Simulation summary

[PBEsol+D3(BJ)] Al8In (I4/mmm) (remark: doubtful): density of electronic states g(E) within roughly 0.2 eV on either side of the Fermi level = 0.385 states/eV per atom
[WC] Au2CrO2 (P-3m1), -1% biaxial strain in the (0001) plane (remark: doubtful): density of electronic states g(E) within roughly 0.2 eV on either side of the Fermi level = 0.497 states/eV per atom
[HSE06] Cu (Fm-3m): density of electronic states g(E) within roughly 0.2 eV on either side of the Fermi level = 0.223 states/eV per atom, average electron speed at the Fermi level = 14.55 10⁵ m/s
[rev-vdW-DF2] La2PdZn (Amm2): density of electronic states g(E) within roughly 0.2 eV on either side of the Fermi level = 1.054 states/eV per atom, average electron speed at the Fermi level = 2.382 10⁵ m/s
[BLYP] Pt3Au2 (R-3m), +4.5% shear strain between [11-20] and [0001]: density of electronic states g(E) within roughly 0.2 eV on either side of the Fermi level = 0.978 states/eV per atom
[AM05] ZnTiTa (P4/nmm): density of electronic states g(E) within roughly 0.2 eV on either side of the Fermi level = 0.756 states/eV per atom
[HSE06] TiNbO4 (I-4m2), uniaxial strain ∥ [001]: -1%: density of electronic states g(E) within roughly 0.2 eV on either side of the Fermi level = 0.138 states/eV per atom, degree of spin polarisation around EF = 62.87 %, highest spin magnetic moment among all atomic sites = 0.618 μ_B, strain energy = 0.605 meV atom⁻¹, σ_uniaxial (tensile > 0) = -1.534 GPa
[MS2] discandium carbide (R-3m), using the Y2C cell parameters: density of electronic states g(E) within roughly 0.2 eV on either side of the Fermi level = 1.032 states/eV per atom, average electron speed at the Fermi level = 1.872 10⁵ m/s